YAlO3, film, in (010) orientation,, ~11 Å thick, indexed on the ordered crystal's axes; optB86b-vdW; CBM depth below vacuum: 2.68 eV
PtTa2Se6, neutral Se vacancy defect (site 1 of 3) in a sheet, 27 atoms per supercell, pure elements as reference; DFT (PBEsol); defect formation enthalpy ΔHf: 2.67 eV
CaMnC2O6 (R-3), La substitutional on Ca, 1 out of 4; mBEEF (remark: doubtful: it includes the strain energy of another functional's geometry); substitution energy: 1.70 eV
Mg3V2O8 (R-3m), Ti substitutional on vanadium, 1 out of 4; optB86b-vdW+U; net spin magnetisation per cell: 1.001 μ_B; largest local magnetic moment (spin contribution): 0.171 μ_B
Ti2NbSn (Cmcm), (001) surface, 4.7 Å thick; DFT (r2SCAN) (remark: doubtful: the cells may differ in a second way, such as a distortion that only some of them made, so their differences needn't come from the stated change); work function φ: 4.37 eV
MoPt2Si3 (Pmc2_1), In substitutional on Si (next to 1 Mo, 5 Pt and 2 Si), 1 out of 12; DFT (r2SCAN); density of states within about 0.4 eV of the Fermi energy: 0.200 states/eV per atom
ZrV2Te6, Bi substitutional on Te (next to 2 V and 1 Zr) in a sheet, 1 out of 18; v2-sregTM (remark: doubtful); net spin magnetisation per cell: 9.87 μ_B
BaAg2ZnF8 (P-1), neutral Ag vacancy defect, 36 atoms per supercell, pure elements as reference; optPBE-vdW (remark: doubtful: it includes the strain energy of another functional's geometry); defect formation enthalpy ΔHf: 2.07 eV
FePt2, film, in (10-10) orientation,, t ≈ 13 Å, outermost Fe atoms replaced with Ru; DFT-LDA; work function φ: 5.70 eV
Ta2VFe (P4/mmm), (110) surface, 6.5 Å film; MGGAC; density of states within about 0.2 eV of the Fermi energy: 0.796 states/eV per atom; spin polarisation near the Fermi level: -20.32 %; largest local magnetic moment (spin contribution): 1.815 μ_B
Sn2Si5CGe6 (P1), neutral Ge vacancy (site 2 of 6), 28-atom cell; DFT (r2SCAN); average nearest-neighbor outward relaxation at the defect site: -0.425 angstrom; maximum host-atom displacement: 1.708 angstrom
YCu3O4 (Pm-3n), neutral O interstitial, 32 atoms/cell; MS0; density of states within about 0.4 eV of the Fermi energy: 0.372 states/eV per atom